Within HSE06 hybrid DFT, the (010) surface of BaCu2P4 [Fddd] (7.5 Å film) (remark: doubtful: it includes the strain energy of another functional's geometry) is found to have a surface energy of 0.73 J/m2.
tetragonal SrMg₂PtGa(100) surface [I4mm] (8.7 Å thick film) was studied in HISS+SOC (remark: doubtful: it includes the strain energy of another functional's geometry), where its surface energy equals 0.88 J/m2.
rhombohedral BaCu(112̄0) surface [R3̄m] (8.7 Å thick film) was studied in SG4 (remark: doubtful: it includes the strain energy of another functional's geometry), where its surface energy equals 0.57 J/m2.
Within r2SCAN+D3(BJ)-ATM, tetragonal Ra₂TeF₂(100) surface [I4/mmm] (4.4 Å thick film) is found to have a surface energy of 0.53 J/m2.
Within HSE06 hybrid DFT, rhombohedral Nb₂W₅(101̄1) surface [R3̄m] (7.6 Å thick film) (remark: doubtful: it includes the strain energy of another functional's geometry) is found to have a surface energy of 3.77 J/m2.
Within vdW-DF2, trigonal Pb₂SnSTe₂(112̄0) surface [P3̄m1] (4.4 Å thick film) (remark: doubtful: it includes the strain energy of another functional's geometry) is found to have a surface energy of 0.23 J/m2.
Within HSE12s, orthorhombic Y₃AlSe₂(001) surface [Immm] (6.3 Å thick film) (remark: doubtful: it includes the strain energy of another functional's geometry) is found to have a surface energy of 1.09 J/m2.
tetragonal Mg₄ZrAg₅(110) surface [P4/mmm] (9.0 Å thick film) was studied in r2SCAN+SOC (remark: doubtful: it includes the strain energy of another functional's geometry), where its surface energy equals 1.08 J/m2.
The (110) surface of IrCoGa2 [P4/mmm] (6.3 Å film) was studied in PET-OMat-S (machine-learned potential), where its surface energy equals 1.27 J/m2.
The (11-20) surface of CaZnOS [P63mc] (7.5 Å film) was studied in HSEsol (remark: doubtful: it includes the strain energy of another functional's geometry), where its surface energy equals 0.80 J/m2.
tetragonal WRh₈(110) surface [I4/mmm] (11.4 Å thick film) was studied in r2SCAN meta-GGA, where its surface energy equals 2.47 J/m2.
Within r2SCAN+D3(BJ)-ATM, tetragonal LaVO₄(001) surface [I4₁/a] (11.9 Å thick film) is found to have a surface energy of 0.85 J/m2.
tetragonal Pt₃Ni₂Au(110) surface [P4/mmm] (5.8 Å thick film) was studied in MACE-MPA-0 (machine-learned potential), where its surface energy equals 1.71 J/m2.
Within r2SCAN+SOC, tetragonal SmNi₂Si₂(100) surface [I4/mmm] (4.0 Å thick film) (remark: doubtful: it includes the strain energy of another functional's geometry) is found to have a surface energy of 1.58 J/m2.
hexagonal Pt₃In(0001) surface [P6₃/mmc] (9.2 Å thick film) was studied in HSE06 hybrid DFT (remark: doubtful: it includes the strain energy of another functional's geometry), where its surface energy equals 1.46 J/m2.
Within DFT (PBEsol), tetragonal Y₃Cu₂Al(110) surface [P4/mmm] (4.9 Å thick film) is found to have a surface energy of 1.19 J/m2.